{"compound": "SrIrBN", "space_group": "P4/nmm", "system": "(100) surface, 5.6 Å film", "method": "HSE12", "calculated band gap [eV]": 0.00}
{"compound": "orthorhombic Y3CTe", "space_group": "Cmcm, No. 63", "system": "(1 0 0) surface plane, 7.6 Å thick film", "method": "r²SCAN", "calculated band gap [eV]": 0.00}
{"compound": "tetragonal Sc4ZrPd5 intermetallic", "space_group": "P4/mmm, No. 123", "system": "(1 0 1) surface plane, 9.5 Å thick film", "method": "HSE", "calculated band gap [eV]": 0.00}
{"compound": "tetragonal NaBTiO4", "space_group": "I-4, No. 82", "system": "(1 0 0) surface plane, 4.9 Å thick film", "method": "HSE", "calculated band gap [eV]": 5.70}
{"compound": "triclinic SrAs2SeS3", "space_group": "P1, No. 1", "method": "TM", "calculated band gap [eV]": 1.31}
{"compound": "monoclinic iridium nickel selenide (IrNiSe4)", "space_group": "C2/m, No. 12", "system": "isolated sheet, 3-layer stack", "method": "HSEsol", "calculated band gap [eV]": 0.00}
{"compound": "tetragonal La4Au6CuAgAl8", "space_group": "I-42m, No. 121", "method": "HSEsol", "calculated band gap [eV]": 0.00}
{"compound": "triclinic indium gallium aluminum phosphide (InGaAl4P6)", "space_group": "P1, No. 1", "method": "HSE", "calculated band gap [eV]": 2.32}